InGa3PAs3 [R3m], (11-20)-oriented surface, 10.1 Å film
functional: GGA-PBEsol
calculated direct band gap: 0.968 eV

ZnSiO3 [R3m], (11-20) surface, 7.8 Å film
functional: HSE
calculated direct band gap: 4.735 eV

Cd2ZnTe3 [Cc]
functional: HSE
calculated direct band gap: 1.672 eV

indium sesquitelluride [C2/m], nanosheet, 1 layer
functional: HSE06+D3
calculated direct band gap: 1.533 eV
measured: bulk In2Te3 (F-43m): smallest direct gap 1.14 eV (298 K)